Y3Sc3Al2N8 (R3m) by GGA-PBEsol → V/N 11.6 Å3/atom
trigonal FeCu3C6N6 (P-31m), -1.5% biaxial strain in the (11-20) plane by GGA-PBEsol → ρ 2.550 g cm⁻³, average nearest-neighbor distance ⟨dNN⟩ 1.330 Å, shortest Fe nearest-neighbour distance 1.856 Å, maximum first-shell bond length around iron 1.857 Å
rock-salt YAs (Fm-3m), on the lattice of NpAs by HSE (remark: without LO-TO splitting) → highest Γ-point phonon frequency 175 1/cm
cubic MgScPdNi (F-43m) by DFT-LDA → formation enthalpy -0.59 eV atom⁻¹